First-principles data

A surface Hf atom (bonded to 6 O, and to O of the adsorbate; 1.2 Å below the adsorbate-free surface's top heavy atom) beside intact adsorbed CoCp(CO)2 on clean monoclinic HfO2(001) surface (coverage 0.95 × 10¹⁴ cm⁻²) was studied in r2SCAN+rVV10 (remark: the surface is metastable, as it has a lower form; a bond of the surface opens), where its shortest Hf–O bond equals 1.93 Å, its longest Hf–O bond length equals 2.72 Å and its hafnium–oxygen bond distance to the adsorbate equals 2.23 Å.